Computed values

Mg2InSbN4 (Pmn2_1, #31) | r2SCAN | bulk modulus: 131 GPa